SCAN predicts that tetragonal BeCu<sub>2</sub>SnTe<sub>4</sub> [#82] (remark: doubtful: it includes the strain energy of another functional's geometry) has an E<sub>form</sub> of -0.20 eV/atom.
PBEsol gives rhombohedral Ge<sub>3</sub>ZnS<sub>4</sub> [#166] an E<sub>form</sub> of -0.34 eV/atom.
rSCAN gives rhombohedral ordered GeS<sub>0.25</sub>Te<sub>0.75</sub> [#160] (remark: doubtful: it includes the strain energy of another functional's geometry) an E<sub>form</sub> of -0.05 eV/atom.
r2SCAN+rVV10 gives orthorhombic Mo<sub>3</sub>Ru<sub>3</sub>AgAl [#25] an E<sub>form</sub> of 0.18 eV/atom.
HSE06 predicts that Hf3ZrO8 [P-42m] (remark: doubtful: it includes the strain energy of another functional's geometry) has an E<sub>form</sub> of -3.58 eV/atom.
MACE-MPA-0 (machine-learned potential) gives hexagonal TaAl<sub>2</sub> [#181] an E<sub>form</sub> of -0.16 eV/atom.
SevenNet-l3i5 (machine-learned potential) gives orthorhombic PtCo<sub>5</sub>Al<sub>6</sub> [#65] an E<sub>form</sub> of -0.70 eV/atom.
LAK gives orthorhombic TaSi [#65] an E<sub>form</sub> of -0.16 eV/atom.
SevenNet-0 (machine-learned potential) gives orthorhombic PdCuBiSeS [#36] an E<sub>form</sub> of -0.30 eV/atom.
MACE-MPA-0 (machine-learned potential) gives cubic CuCr<sub>5</sub>Se<sub>8</sub> [#216] an E<sub>form</sub> of -0.47 eV/atom.
r2SCAN predicts that tetragonal LiAuAl<sub>2</sub>Se<sub>4</sub> [#121] has an E<sub>form</sub> of -0.90 eV/atom.
r2SCAN predicts that monoclinic Mo<sub>2</sub>Cr<sub>3</sub>C<sub>2</sub> [#12] has an E<sub>form</sub> of 0.02 eV/atom.
PBEsol gives cubic Y<sub>2</sub>AuMg [#225] an E<sub>form</sub> of -0.44 eV/atom.
MACE-MPA-0 (machine-learned potential) predicts that hexagonal Pd<sub>3</sub>Al [#194] has an E<sub>form</sub> of -0.62 eV/atom.
PET-OMat-S (machine-learned potential) gives orthorhombic In<sub>2</sub>Al<sub>3</sub>As<sub>4</sub>Sb [#44] an E<sub>form</sub> of -0.30 eV/atom.
r2SCAN+D4 gives tetragonal carbon diselenide [#136] an E<sub>form</sub> of 0.68 eV/atom.
r2SCAN predicts that tetragonal Fr<sub>2</sub>CuCl<sub>5</sub> [#123] has an E<sub>form</sub> of -1.40 eV/atom.
PBEsol predicts that orthorhombic AuTaNbSb<sub>3</sub> [#24] has an E<sub>form</sub> of -0.16 eV/atom.
optB88-vdW predicts that trigonal In<sub>2</sub>Al<sub>4</sub>As<sub>5</sub>P [#156] (remark: doubtful: it includes the strain energy of another functional's geometry) has an E<sub>form</sub> of -0.46 eV/atom.
RPA@r2SCAN predicts that CsNaTlPO4 [I-4] has an E<sub>form</sub> of -2.08 eV/atom.
LDA gives triclinic C<sub>8</sub>H<sub>5</sub>ClN<sub>2</sub>O<sub>6</sub> [#2] (remark: doubtful: it includes the strain energy of another functional's geometry) an E<sub>form</sub> of -0.37 eV/atom.
WC predicts that trigonal BaSrAl<sub>4</sub>O<sub>8</sub> [#162] (remark: doubtful: it includes the strain energy of another functional's geometry) has an E<sub>form</sub> of -3.07 eV/atom.
PET-MAD-S 1.6 (machine-learned potential) predicts that monoclinic Ti<sub>2</sub>Nb<sub>2</sub>C<sub>3</sub> [#12] has an E<sub>form</sub> of -0.88 eV/atom.
RPA@r2SCAN gives MoSi2C3 [Cmc21] an E<sub>form</sub> of 0.19 eV/atom.